Simulation summary

Within LAK ΔSCF on r²SCAN geometries, an O atom (bonded to 1 Al at 1.84 Å and 2 Hf at 2.07 to 2.19 Å; bonded to the added Al; 2.2 Å into the monoclinic HfO2(010) from the electrode's outer plane) at Al on Ti's site (0.4 Å outside the electrode's outer plane) in a stack of monoclinic HfO2(010) sandwiched between TiN(001) electrodes (remark: atoms' shifts narrowly missed their lab check; one small model of the interface; the stack has a lower, rebuilt form; the shift's zero is unsure by a few tenths of an eV) is found to have an O 1s XPS chemical shift relative to the average binding energy 3–5.5 Å from the metal electrode in defect-free monoclinic HfO2(010) of -0.62 eV.
An Al atom (in AlClHO; bonded to O and Cl, and to 2 O of the surface) of the adsorbed product of the step O-AlMeCl* + H2O → O-AlCl(OH)* + CH4 (earlier: AlMe2Cl monomer binds at O-H and loses Me as CH4) on hydroxylated monoclinic HfO2(-111), with 2.3 terminal OH and 2.3 bridging OH per nm² (coverage 0.76 per nm²) was studied in PBEsol ΔSCF on r²SCAN+rVV10 geometries (remark: not checked against measurements; the product may have lower forms), where its Al 2p3/2 BE shift from the vapor-phase Me2AlCl value for Al with bonds to 2 C and Cl equals -0.99 eV.
Within TASK, a near-interface V_Si in the HfO2/SiO2/Si(001) gate stack (Si side of interface 1 (upper Si(001) face adjoining SiO2), depth 3.0 Å, site with 4 Si neighbors) (remark: one site in one model; shallow levels aren't counted; a nearby site is lower; a lower state of another sort isn't counted) is found to have a stable charge state q for EF = EV (Si) of 0.00 e and a defect charge state with the Fermi level at the Si conduction band edge of -2 e.
Within B2GP-PLYP-D3(BJ)//ωB97X-D3(BJ), the gas-phase dissociative ionization e⁻ + ScH(iPr)2 → Sc(iPr)2 + H⁺ + 2 e⁻ (remark: not checked against measurements) is found to have a thermochemical onset at 0 K of 16.81 eV.
Within HSE06 on r²SCAN+rVV10 geometries, 2H-MoSe2 (P63/mmc) with Os on 4.17% of the Mo sites (6.7×10²⁰ cm⁻³) (bulk layered crystal, periodic array of neutral dopants, at the undoped r2SCAN+rVV10 lattice, site symmetry mm2, no spin-orbit coupling) (remark: not checked against measurements; another form is close in energy, and other methods may prefer it) is found to have an EV(doped) − EV(undoped) with the host cores aligned of -0.080 eV, a retained spectral weight at the valence band maximum (VBM) of 86 %, an atom-projected weight of Os at the valence band edge EV of 4.6 %, a host-core-aligned shift of the conduction band minimum (CBM) with doping of -0.053 eV, a conduction-band-edge spectral weight after doping of 80 % and a CBM weight on Os of 7.4 %.
A Cl atom (bonded to Ti of the surface; one of 2 alike) of reacted SOCl2 (split into OS (on Ti) and 2 × Cl (on Ti)) on bare, unpassivated (100) TiN (surface coverage 0.86 nm⁻²) was studied in RPBE ΔSCF on r²SCAN+rVV10 geometries (remark: not checked against measurements; other products may be lower), where its ΔBE(Cl 2p3/2) vs. Cl bonded to S in SOCl2(g) (adsorbate-free surface work function Φ added) equals -5.88 eV.
Within DFT-r2SCAN, Mg on B's site next to N on B's site in h-BN [P63/mmc] (at the measured lattice, charge -1) (remark: such values missed their lab check, which had only other elements) is found to have an initial-state B 1s core-level binding-energy shift relative to the perfect crystal (single atom 2.2 Å from the defect center, lower value of the 2 inequivalent sites at that distance) of -1.56 eV, an initial-state chemical shift of the boron 1s binding energy, referenced to the perfect lattice, for the atom with the higher value of 2 distinct kinds lying 2.2 Å from the centre of the defect of -1.43 eV, an initial-state B 1s core-level binding-energy shift relative to the perfect crystal, averaged over 2 atoms 3.1 Å from the defect center of -1.64 eV, a B 1s binding energy shift relative to defect-free bulk in the initial-state approximation (single atom 3.4 Å from the defect centre) of -1.61 eV, a B 1s binding energy shift relative to defect-free bulk in the initial-state approximation (single atom 3.5 Å from the defect centre) of -0.75 eV and a B 1s binding energy shift relative to defect-free bulk in the initial-state approximation (single atom 3.6 Å from the defect centre) of -0.78 eV.
Lanthanum diffusion by exchange with a vacancy in IrAl [Pm-3m] (Ir-site substitutional–vacancy pair, vacancy also on the Ir site) was studied in DFT-r2SCAN (remark: this method missed its lab check; the ideal crystal is unstable in this method; may not be converged with the cell's size; an upper bound), where its activation energy of diffusion at a fixed vacancy concentration equals 3.14 eV.
Within B3LYP-D4/C-PCM with no outer waters, aqueous [WF3(OH)(H2O)2] (octahedral, triplet) is found to have a highest ν_harm of 3806 cm-1.
The hydrogen-titanium pair (H_i–Ti_Hf) in ordered Hf0.5Zr0.5O2 [Pc] (polar orthorhombic phase, Hf and Zr in alternate (001) planes, charge -3, spin 1, about C1 symmetry, nucleus: Hf with 7 O at 2.04 to 2.28 Å, 3.53 Å from the atom with the most spin) was studied in r²SCAN on HSE06 geometries (remark: hardly checked against measurements for such a metal; the isotropic part lacks core polarization), where its Hf-177 isotropic HFCC equals 2.18 MHz and its dipolar ¹⁷⁷Hf hyperfine coupling constant T (A∥ = a_iso + 2T) equals 0.14 MHz.
Within HISS, a near-interface Si dangling bond (three Si–C back bonds) in model 2 of polar-face 4H-SiC/SiO2 after Cl addition (distance from interface 1 0.8 Å, within 4H-SiC, (0001) Si-face in contact with SiO2) (remark: one site in one model; the site was built around H, so may be tight; a lower structure may be missing; not checked against measurements) is found to have a passivation reaction energy referenced to Cl2 molecules, with the Fermi level at midgap of 4H-SiC (negative = exothermic) of -1.24 eV and a ΔEr of passivation by HCl releasing 1/2 H2 (ΔEr < 0 exothermic), EF = midgap of 4H-SiC of -0.22 eV.
An O atom (bonded to 1 In, 1 Ga and 1 Zn; 3.01 Å from the defect) at an O vacancy holding one H (charge +1; as H on metal; the missing O was bonded to 1 Ga and 2 Zn; nearest metals Ga at 1.8 Å, Zn at 1.9 Å, Zn at 2.1 Å, Zn at 2.9 Å and Ga at 3.3 Å) in amorphous indium gallium zinc oxide with an atomic ratio of In:Ga:Zn = 2:1:3 was studied in DFT-r2SCAN (remark: such values missed their lab check; a learned potential made the glass), where its NQCC C_Q for ¹⁷O equals 3.08 MHz and its electric-field-gradient (EFG) asymmetry η equals 0.61.
Within optB86b-vdW on r²SCAN geometries, cobalt diffusion by exchange with a vacancy in RhAl [Pm-3m] (Rh-site substitutional–vacancy pair, vacancy also on the Rh site) (remark: not checked against measurements) is found to have an impurity–vacancy binding energy (positive if attractive) of 0.06 eV.
Within DFT-r2SCAN, the oxygen-phosphorus pair (O_i–P_Si) in β-Si3N4 (overall spin moment 1 μB when the defect charge is -2, 0 μB when it is -3, metastable arrangement when it is -2) (remark: it has rearranged away from the named sites; one charge is never the lowest (negative U); such values missed their lab check) is found to have a Franck–Condon energy EFC in final charge state -2, from the ground-state geometry of initial charge state -3 of 0.99 eV, a Huang–Rhys factor on the q = -2 potential energy surface, starting from the q = -3 structure of 17, a ħω_eff, charge state q = -2, along the -2/-3 configuration coordinate of 51 meV, a Franck–Condon energy EFC in final charge state -3, from the ground-state geometry of initial charge state -2 of 1.33 eV, a Huang–Rhys factor on the q = -3 potential energy surface, starting from the q = -2 structure of 22 and a ħω_eff, charge state q = -3, along the -2/-3 configuration coordinate of 55 meV.
The etch step (*Si)3Si(CH3) + H2O(g) → (*Si)2Si(CH3)(OH) + *SiH (H2O breaking the Si-Si back bond) on Si(111), with one H on each top Si atom (1.15 nm² cell) was studied in r²SCAN+rVV10, where its Si-O distance at the transition state (a bond that the reaction forms) equals 1.84 Å, its Si-H distance at the transition state (a bond that the reaction forms) equals 1.88 Å, its oxygen–hydrogen separation in the transition state for the bond that breaks equals 1.08 Å, its scissile Si–Si bond length in the transition-state geometry equals 3.22 Å and its TS imaginary frequency (lower bound) equals 269 cm-1.
Within DD-PBE0 on HSE06 geometries, the silicon-chlorine pair (Si_Zr–Cl_O) in monoclinic ZrO2 [P21/c] (charge 0, spin 1/2, on the O site with 3 Zr at a mean 2.09 Å, about C1 symmetry, nucleus: Zr with 7 O at 2.05 to 2.31 Å, 3.3 Å from the atom with the most spin) (remark: not checked against measurements; this charge is never the stable one) is found to have a ⁹¹Zr nuclear quadrupole coupling constant (NQCC) of -22.6 MHz.
A nickel interstitial defect in BiSbTe3 [P2/m] (alloy with ordered site occupancies, growth conditions best suited to forming the defect, μ_Ni − μ_Ni(elemental) = -0.5 eV) was studied in r²SCAN+rVV10 with HSE06 band edges (remark: an unsure finite-size correction; a lower state may be missing; not checked against measurements), where its defect formation energy of the +2 charge state for EF at the valence band edge equals 1.03 eV, its defect formation energy of the +1 charge state for EF at the valence band edge equals 1.40 eV, its defect formation energy of the 0 charge state for EF at the valence band edge equals 1.26 eV and its E_form (EF at midgap) equals 1.26 eV.
Within r²SCAN ΔSCF on r²SCAN+rVV10 geometries, an F atom (bonded to Si of the surface) of reacted WF6 (split into F5W (on Ge and Si) and F (on Si)) on uncovered (100) face of Si0.5Ge0.5, reconstructed into asymmetric dimers with primitive (2×2) periodicity (surface coverage 0.82 nm⁻²) (remark: its lab check passed, but had no case like this; one random arrangement of the alloy; other products may be lower; less sure, as electrons probably drifted into a level that the hole pulls down) is found to have a F 1s core-level binding energy (CLBE, from the surface's pre-adsorption vacuum level, aligned to one measured peak) of 690.28 eV.
Within ωB97M-V with measured sublimation enthalpies, the reaction 1/2 [RhCl(PF3)2]2(g) + 1/2 SiH4(g) → Rh(s) + 2 PF3(g) + 1/2 SiCl2(g) + H2(g) (remark: this method missed its lab check) is found to have an enthalpy change of the reaction at 298 K of 0.56 eV.
Within r²SCAN+rVV10, the band of the in-plane vibration of H bonded to three Mo (the lower in wavenumber of 2 such; one mode per cell) at the reacting site after the step NH3 → NH2* + H* (NH3 dissociates at a bond to H) on Mo(110)-(2×1)-O with O in threefold hollows at half-monolayer coverage (simulation cell of 1.1 nm²) (remark: such values missed their lab check in r2SCAN+rVV10; the product may have lower forms) is found to have a harmonic normal-mode frequency of 706 cm-1 and a harmonic vibrational frequency upon H-to-D isotopic substitution of 501 cm-1.
Within r²SCAN+rVV10, the removal of one surface atom as ZrO2(g) on O-adsorbed ZrN(100) (θ = 28.6 O/nm², initially adsorbate-free surface) (cell area 0.84 nm²) (remark: not checked against measurements; a rebuilt layer, which a real surface needn't reach; an upper bound; its electronic state is in doubt; the slab may be too thin) is found to have a ΔE_removal at the most favorable site found, with any ligands drawn from the surface of 10.62 eV.
The Si-O pair (Si on Cu's site and interstitial O) in CuAl2 [I4/mcm] (θ phase structure, 96-site supercell, 3.82 Å apart, sharing 1 host neighbour, O beside 4 Al) was studied in DFT-r2SCAN (remark: not checked against measurements; the lone Si has another site of nearly the same energy), where its pair binding energy (positive when binding is favorable) equals -0.061 eV.
the reaction of [Ta(HPO4)(OH)4(H2O)]⁻ with H3PO4 in water to give [Ta(HPO4)(H2PO4)(OH)3]⁻ and 2 H2O (ligand, in any protonation state: phosphate) was studied in PBE0-D3(BJ)/SMD//B3LYP-D4 with 12 explicit outer waters (remark: not checked against measurements, and ωB97M-V/SMD's mean absolute error on binding constants is 2.5 log units), where its log10(Keq) at T = 25 °C equals 4.6.
Within PBEsol on r²SCAN+rVV10 geometries, a shorted capacitor of wurtzite Al0.67Sc0.33N (0001) between Co(0001) electrodes (8 cation planes thick, ordered alloy with zigzag chains of the rarer cation, hcp Co strained to fit the film, abrupt single-domain model) (remark: the same calculation in r2SCAN+rVV10 missed its lab check; an electrode reconstructed; includes any change in the interface's bonding) is found to have an electron barrier with polarization pointing away from the electrode minus that with it pointing toward the electrode of -0.08 eV.